rVV10 gives C7H5N (Pc) a me* of 2.20 mₑ.

r2SCAN meta-GGA predicts that GaAlP2 (No. 160) has a me* of 0.35 mₑ.

r2SCAN meta-GGA gives Na3SiTe3 (No. 12) a me* of 0.42 mₑ.

GLLB-SC gives Sc2CF2 (R-3m) (+2.25% shear strain between [11-20] and [0001]) (remark: doubtful) a me* of 0.76 mₑ.

DFT (PBEsol) gives LN-type ZnSnO3 (ε_biax = -0.75% in the (11-20) plane) a me* of 0.19 mₑ.

HSE06+D3 predicts that CBr3F3Ge (C2/m) (at 3 GPa) has a me* of 1.32 mₑ.

mBJ gives BaCdGeS4 (No. 11) a me* of 0.74 mₑ.

DFT (PBEsol) gives KIn2GaI4 (No. 10) (remark: doubtful) a me* of 0.27 mₑ.

r2SCAN meta-GGA gives GdLaO3 (No. 194) a me* of 0.48 mₑ.

rVV10 gives C20H18 (No. 5) a me* of 3.17 mₑ.

HSE06 hybrid DFT predicts that Ag2AuGaF6 (No. 12) has a me* of 0.82 mₑ.

r2SCAN meta-GGA gives CsInBr3 (No. 148) a me* of 0.28 mₑ.

r2SCAN meta-GGA gives Ag2CdSiSe2Te2 (No. 7) a me* of 0.10 mₑ.

BLYP gives corundum-type In2O3 (No. 167) (sheared by +6.75% between the [1-100] and [11-20] axes) a me* of 0.11 mₑ. In experiments on unstrained In2O3 (cubic, Ia-3), the electron mass is 0.3 m_e.

WC predicts that LiAlC4N4 (No. 215) has a me* of 2.32 mₑ.

r²SCAN+D3(BJ) gives C22H24S2 (P-1) (at 2 GPa) a me* of 4.34 mₑ.

rSCAN predicts that CsAu2Br3 (No. 63) has a me* of 0.41 mₑ.

SCAN predicts that chalcopyrite CuBSe2 (under an applied pressure of 3 GPa) has a me* of 0.41 mₑ.

TASK gives RbLiCuP (No. 11) a me* of 0.38 mₑ.

optB88-vdW gives C6H18AlCl3N2 (Pnma) (-1% uniaxial strain along [100]) (remark: doubtful: the result may have an error that comes from the set-up or the analysis) a me* of 1.38 mₑ.

DFT (PBEsol) gives CsK2TlCl4 (No. 10) (biaxially strained by +1.5% in the (010) plane, cell otherwise fixed) a me* of 0.67 mₑ.

r²SCAN+rVV10 predicts that InAlWO6 (No. 163) has a me* of 1.05 mₑ.

DFT (PBEsol) gives Cs4Ca2Cl4IBr3 (No. 38) (-1% uniaxial deformation along [010]) a me* of 0.36 mₑ.

DFT (PBEsol) gives TlCdCrF6 (No. 149) a me* of 1.62 mₑ.